{"formula": "C on S's site in free-standing monolayer 1T-HfS2", "xc": "HSE06", "remark": "the same atoms are lower as another defect; not checked against measurements", "formation energy when neutral (from graphite and α-S) [eV]": 5.33}